First-principles data

Oxygen in an interstitial position (Oᵢ) in AgCuCdGeSe₄ (I4̄) was studied in the study of a defect (r2SCAN, against HSE06's band edges), where its defect formation enthalpy at mid-gap EF under the growth conditions most favourable to the defect equals 2.18 eV and its midgap interstitial formation energy E_form relative to the elemental phase equals -0.55 eV.

Within r²SCAN, the (010) surface of Zr3SbN (Cmcm) is found to have an electron work function of 4.56 eV.

Within r2SCAN+rVV10, orthorhombic perovskite SrSnO₃ (Pnma) is found to have an E_f of -2.57 eV per atom.

Within r2SCAN+rVV10, Ruddlesden-Popper Sr₂ZrO₄ is found to have a volume of 15.3 Å3/atom.

Ag₇SeS₃ (Cm) was studied in r²SCAN, where its volume equals 20.7 Å3/atom.

Within r2SCAN+U, MgFeP₄O₁₂ (C2/c) is found to have an E_f of -2.50 eV per atom.

The (0 1 0) surface of Sm-Co-Ga compound SmCoGa₄ (Cmcm) was studied in r²SCAN, where its molecular CH₄ adsorption energy (DFT, r2SCAN) equals -0.23 eV.

Within r²SCAN, ZrFe₃Ge₂ (zirconium iron germanide) (P6₃/mmc) is found to have a mean formation energy of a set of vacancies of 1.08 eV.

Fe₉O₁₀ (iron oxide) (P1̄) was studied in r2SCAN+U, where its ΔG_OH* equals 1.17 eV, its O₂ evolution overvoltage equals 0.15 V and its reaction Gibbs energy ΔG of the OH-to-O step equals 1.38 eV.

The (1 0 0) surface of Y-Co-Ga compound Y₄Co₄Ga (C2/m) was studied in r²SCAN, where its O adsorption energy (r2SCAN) equals -2.314 eV.

Within r²SCAN, Sr2CoN2 (I4/mmm) is found to have an E_f of -0.69 eV per atom.

Within r²SCAN, the (0 1 1) surface of Y-In compound Y₂In (Pnma) is found to have a specific surface energy of 1.18 J/m^2.

Ag2MgGeTe4 (I-4) was studied in HSE, where its net magnetization equals 0.00 Bohr magnetons per atom.

Within r²SCAN, the (1 0 0) surface of TlGaTe₂ (thallium gallium telluride) (I4/mcm) is found to have a specific surface energy of 0.19 J/m^2.

Within r²SCAN, ScPtP (Pnma) is found to have a computed energy band gap of 0.00 eV.

Within r2SCAN+rVV10, Ba2Sc2O5 (Ima2) is found to have a net magnetization of 0.00 Bohr magnetons per atom.